Calculated properties

According to HSE06-D3(BJ)//r2SCAN+rVV10, the reaction O-H* + O-WCl4* → (O)2WCl3* + HCl (later ligand exchange; following O-H* + WCl5 → O-WCl4* + HCl; the grafted W is bonded to one O and one OH of the surface) on a-SiO2 with 4.1 OH/nm² (1.45 nm² cell) (remark: r2SCAN+rVV10 missed its lab check on barriers; a higher saddle may lie on the way; a lower path may exist; one patch of a glass that a learned potential made) has a forward reaction barrier, Ea,fwd of 0.71 eV, an Ea,rev (from adsorbed products) of 0.07 eV and an overall energy barrier including desorption (largest rise from any state to a later one) of 0.97 eV. At the HSE06 on r2SCAN geometries level, an In atom (neighbours O at 2.08, 2.09, 2.15, 2.28 and 2.31 Å; H at 2.03 Å; nearest metal In at 3.05 Å; 2.03 Å from the defect) with the most spin in its sphere at an O vacancy holding two H (charge +1; as H2; the missing O was bonded to 2 In, 1 Ga and 1 Zn; nearest metals Zn at 2.3 Å, In at 2.3 Å, In at 2.5 Å, Ga at 2.5 Å and In at 3.3 Å) in amorphous In-Ga-Zn oxide (In:Ga:Zn = 1:2:1) (remark: not checked against measurements; a learned potential made the glass; this method's Ga and In couplings were 30 to 70% too small in two measured radicals; the isotropic part lacks core polarization; this form is never the stable one in HSE06) shows an isotropic part of the ¹¹⁵In hyperfine tensor of 1416 MHz, a ¹¹⁵In HFCC (smallest-magnitude principal component) of 1359 MHz, a middle eigenvalue of the In-115 hyperfine matrix (ordered by magnitude) of 1366 MHz and a largest-magnitude eigenvalue of the In-115 hyperfine matrix of 1522 MHz. According to r2SCAN ΔSCF, an Al atom (bonded to 5 O at 1.76 to 2.00 Å; 2.2 Å from the defect's centre; 4.0 Å into the amorphous Al2O3 from the electrode's outer plane) at an O vacancy (3.9 Å into the amorphous Al2O3 from the electrode's outer plane) in a stack of TiN(001)/a-Al2O3/TiN(001) stack with 5.2 extra O atoms per nm² (remark: atoms' shifts narrowly missed their lab check; one small model of the interface; the stack has a lower, rebuilt form; the oxide's binding energies are probably too high) has an Al 2p XPS peak position in binding energy (EF = 0, calibrated to one measured peak) of 74.49 eV. At the HSE06 on r2SCAN+rVV10 geometries level, t-phase Hf0.5Zr0.5O2 (P42/nmc) with 18.8% Fe (cation-site basis) and 4.69% compensating O vacancies (O-site basis) (stress-free, one quasi-random Hf13Zr13Fe6O61 cell) (remark: the same calculation in r2SCAN+rVV10 missed its lab check; the tetragonal cell is distorted, and is tetragonal only on average) shows a relative energy with respect to the ferroelectric Pca2_1 phase of -28.5 meV per formula unit. At the r2SCAN-D4//ωB97X-D3(BJ) level, the gas-phase dissociation F2 → F + F (parent molecule: fluorine) (remark: not checked against measurements) shows a bond cleavage energy at 0 K of 1.60 eV. At the PBEsol ΔSCF on r2SCAN geometries level, a missing N atom complexed with a H interstitial in w-AlN (charge -2, atom: Al with 3 N at 1.92 to 1.97 Å, 1.9 Å from the defect) (remark: such values missed their lab check, which had only other elements) shows an Al 2p core-level shift relative to the perfect crystal of -1.68 eV. At the CCSD(T)//ωB97X-D3(BJ) level, gaseous HfF2(NH3) (name: amminedifluorohafnium) (remark: not checked against measurements; spin-contaminated) shows a vertical electron detachment energy of the weakly bound anionic fragment complex of 1.36 eV. At the CCSD(T) with measured sublimation enthalpies and rev-vdW-DF2's formation energy of the solid level, the reaction Ir(EtCp)(cod)(g) + Al(CH3CH(CH2)CH3)3(g) → IrAl(s) + cyclo[C(CCH2)CHCHCHCH](g) + 1/2 CH2CHCCH(g) + 6 CH3CCH(g) + 8 H2(g) (cod: 1,5-cyclooctadiene) shows a ΔH_rxn(298 K) of 16.07 eV. At the optB88-vdW//rev-vdW-DF2 level, Ti–ring bond cleavage in Ti(cyclo[CCHCHCHCHCH])(C6H6)* yielding Ti(C6H6)* and cyclo[CCHCHCHCHCH]* on an N/Ti-terminated TiN(100) slab (remark: this method puts whole depositions too far uphill) shows a ΔEr (each adsorbed species calculated separately) of 1.27 eV. According to HSE06, a substitutional Bi impurity at the Hf site in HfSiO4 in I41/amd has a nearest-neighbor Bi-O distance (charge state +1) of 2.12 angstrom, an off-centre displacement of the Bi atom at charge +1 of 0.00 angstrom, a nearest-neighbor Bi-O distance (charge state 0) of 2.20 angstrom, an off-centre displacement of the Bi atom at charge 0 of 0.00 angstrom, a nearest-neighbor Bi-O distance (charge state -1) of 2.26 angstrom and an off-centre displacement of the Bi atom at charge -1 of 0.00 angstrom. According to HSE06 on r2SCAN geometries, an In atom (bonded to 5 O; 3.46 Å from the defect) at interstitial H (charge -1; as a hydroxyl; nearest metals Zn at 2.5 Å, Zn at 2.5 Å, Zn at 2.5 Å, Zn at 2.6 Å and Zn at 3.1 Å) in amorphous In-Ga-Zn-O (In:Ga:Zn = 1:1:4) (remark: such values missed their lab check, which had only other elements; a learned potential made the glass; metals trap two of the electrons, and in HSE06 such forms are almost never as stable as charge +1) has a C_Q(¹¹⁵In) of 265 MHz. At the DD-r2SCAN level, interstitial C in monoclinic ZrO2 in P21/c (in its lowest form at each charge) (remark: not checked against measurements) shows a lowest principal value of the force dipole tensor at defect charge q = +4, Fermi level at the top of the valence band (positive when it dilates the crystal) of 9.3 eV, a middle eigenvalue of the elastic dipole tensor, charge state +4, EF at the valence band maximum (positive for lattice expansion) of 12.4 eV and a largest principal value of the elastic dipole tensor in charge state +4 with the Fermi level at the VBM (positive for lattice expansion) of 26.1 eV. At the HSE06 on r2SCAN geometries level, an In atom (bonded to 5 O; 3.73 Å from the defect) at an O vacancy holding one H (charge -1; as H on metal; the missing O was bonded to 3 In and 1 Ga; nearest metals Ga at 1.6 Å, In at 2.2 Å, In at 2.4 Å, In at 2.5 Å and Ga at 3.4 Å) in amorphous In-Ga-Zn-O (In:Ga:Zn = 2:1:2) (remark: such values missed their lab check, which had only other elements; a learned potential made the glass; it may ionize in a larger cell; metals trap two of the electrons, and in HSE06 such forms are almost never as stable as charge +1; includes a lasting rearrangement of the glass) shows a C_Q(¹¹⁵In) of 204 MHz. According to scalar-relativistic MP2, an isolated pair of neutral N and Zn atoms (lowest electronic state found, classical scattering by the repulsive part of the potential, by centre-of-mass energy) (remark: not checked against measurements; less sure, as one determinant describes the pair poorly) has a momentum-transport cross section for collisions at 100 eV of 2.14 Å², a momentum-transport cross section for collisions at 300 eV of 1.19 Å², a momentum-transport cross section for collisions at 1000 eV of 0.580 Å² and a momentum-transport cross section for collisions at 3000 eV of 0.250 Å². At the rev-vdW-DF2 level, the reaction CH2CHCCH* → CHCHCCH* + H* on Si-terminated IrSi(011) (axes b < a < c) shows a stretched C-H bond length in the TS geometry (bond breaking) of 1.35 angstrom, a ν‡ (magnitude of the imaginary frequency, fixed slab) of 789 1/cm, a q_ads(TS), net Bader charge of -1.46 e and a zero-point energy contribution to the forward activation barrier of -0.15 eV. According to dielectric-dependent range-separated hybrid r2SCAN, substitutional Cl on the S site in a freestanding pentagonal PdS2 monolayer (remark: such values missed their lab check) has a trap level Et − Ev (+1/0) of 0.11 eV, a trap depth Ec − Et (+1/0) of 2.65 eV, a vacuum-referenced (+1/0) charge transition level of -6.42 eV, a trap level Et − Ev (0/-1) of 2.06 eV, a trap depth Ec − Et (0/-1) of 0.70 eV and a vacuum-referenced (0/-1) charge transition level of -4.47 eV. At the r2SCAN+rVV10 level, butanethiol adsorbed on monoclinic HfO2(001) (aminated, bridging NH2: 3.8 nm⁻², bridging OH: 3.8 nm⁻²) (1.06 nm² cell) (remark: the slab has a lower form) shows an adsorption-induced dipole moment per cell, positive if its positive end points away from the surface of 0.32 e Å, a zero-point vibrational energy correction to E_ads of 0.05 eV and an entropy of adsorption in the harmonic approximation at 250 °C and 1 bar of -183 J/(mol K). At the r2SCAN level, P at the coherent Σ3 (112)[1-10] twin STGB of Mo (bcc) (1.37 solute atoms per nm²) (remark: this method missed its lab check) shows a segregation energy at the most stable site, relative to the most stable site in bulk Mo (negative = bound) of -0.47 eV. According to optB88-vdW//r2SCAN+rVV10, bis(diethylamino)silane adsorbed on a full inhibitor layer of (dimethylamino)trimethylsilane (bound by SiMe3(NMe2) → SiC5H14N* + ½ H2; 1.9 per nm²), less one molecule per cell, on bare ruthenium(0001) (1.57 nm² cell) (remark: not checked against measurements; the inhibitors move aside, over an unknown barrier) has a non-dissociative adsorption energy (negative if bound) of -3.39 eV. At the harmonic transition-state theory on optB88-vdW//rev-vdW-DF2 level, the reaction Ir(C2H4)2(acac)* → Ir(CH3C(O)CC(CH3)O)(C2H4)2* + H* on Ir(111) (acac: acetylacetonate) (remark: the same calculation in rev-vdW-DF2 missed its lab check on barriers; it probably has a faster way to split) shows a 200 °C forward rate constant, log10(k/s⁻¹) of 7.6, a 300 °C forward rate constant, log10(k/s⁻¹) of 8.8, a 400 °C forward rate constant, log10(k/s⁻¹) of 9.6, a log10 of the reverse reaction rate per site in s⁻¹ at unit coverages and 300 °C of 4.1 and a log10 of the reaction probability per incident gas molecule at 300 °C of 0.0. According to rev-vdW-DF2, the reaction W(CH3NCH2)(N(CH3)2)* → W(N(CH3)2)* + CH3NCH2* on W(110) (remark: this method missed its lab check) has an Ea from the adsorbed reactant of 1.16 eV. At the r2SCAN+rVV10//rev-vdW-DF2 level, Al(N(CH3)2)3I(ad) → Al(N(CH3)2)3(ad) + I(ad) on Al3Ta(110) (Al-terminated) (remark: this method puts whole depositions too far uphill) shows a ΔEr (each adsorbed species calculated separately) of -0.62 eV. According to CCSD(T)//PBE0-D3(BJ), the gas-phase reaction [Li(NH2)]2 → 2 Li(NH2) (remark: not checked against measurements) has a ΔH_diss at 298 K of 254.2 kJ mol⁻¹. At the LAK on r2SCAN geometries level, an O atom (bonded to 2 Ga and 1 Zn; 3.92 Å from the defect) at an O vacancy (charge 0; the missing O was bonded to 1 Ga and 3 Zn; nearest metals Zn at 1.7 Å, Zn at 1.8 Å, Ga at 1.8 Å, Zn at 2.6 Å and In at 3.4 Å) in amorphous InGaZnO4 (remark: such values missed their lab check; a learned potential made the glass) shows a ¹⁷O quadrupolar coupling constant C_Q of 3.29 MHz. According to RPBE//rev-vdW-DF2, RuH2(PF3)3 on the Ru/Si-terminated CsCl-type RuSi(110) surface (remark: the same calculation in rev-vdW-DF2 missed its lab check) has a formation energy relative to Ru(s), HF(g), PH3(g) and H2(g) of -5.01 eV. According to DD-RSH-CAM, a Ni interstitial in corundum (Al2O3) (remark: a lower state may be missing; this method missed its lab check) has a lowest thermodynamically stable charge state of -2 e. According to rev-vdW-DF2, the reaction SiCl* → Cl* + Si* on Si-terminated hexagonal MoSi2(10-11) (remark: this method missed its lab check) has an Ea from the adsorbed reactant of 0.68 eV. At the r2SCAN + one-dimensional multiphonon theory with HSE06 coupling level, a substitutional Zn impurity at the Si site in beta-Si3N4 in P63/m (net spin 1 μB at charge -1 and 0 μB at charge -2) (remark: from an extrapolated curve; near or past the s-wave limit, so it only shows fast capture; such values missed their lab check badly, and real capture can be far faster) shows a direct non-radiative multiphonon capture cross-section for holes at 300 K, defect initially in charge state -2 of 4.2e-14 cm². At the HSE06 level, a substitutional Li impurity at the Mg site complexed with a missing Mg atom in MgO in Fm-3m (in its lowest form at each charge) (remark: the pair may not be bound; the supercell may bias an open shell's anisotropy; a charge isn't stable at this strain; not checked against measurements) shows a defect level (-1/-2) above Ev with +2% biaxial strain in the (001) plane, in the energetically preferred orientation of 1.208 eV. According to rev-vdW-DF2, In in place of one Ti atom 1.0 Å below the Si-terminated C54-TiSi2(111) surface (axes a < b < c, In relaxes off the site) (remark: this method missed its lab check on pure metals; the clean surface is partly reconstructed) has a formation energy of substitutional In at the Ti site relative to InH3(g) − 3/2 H2(g) and Ti(s) of -0.01 eV and a ΔE_seg (this site minus the equivalent site at 4.7 Å depth) of -2.12 eV. According to HSE06, a F interstitial complexed with a F interstitial in bixbyite In2O3 in Ia-3 (charge -1, spin 1/2, about C1 symmetry, nucleus: O with 4 In at 2.13 to 2.20 Å, 2.67 Å from the atom with the most spin) has a smallest-magnitude principal value of the ¹⁷O hyperfine tensor of 0.91 MHz, an intermediate-magnitude principal value of the ¹⁷O hyperfine tensor of 1.09 MHz, a ¹⁷O A-tensor eigenvalue of largest magnitude of -24.9 MHz and a core-polarisation term of the isotropic ¹⁷O HFCC of 7.13 MHz. At the LDA level, Al0.67Sc0.33N (wurtzite), Zn content 2.08% and Si content 2.08% of cation sites (stress-free, one quasi-random Al30Sc16SiZnN48 cell) (remark: not checked against measurements) shows an a-axis length of 3.242 angstrom and a c of 4.929 angstrom.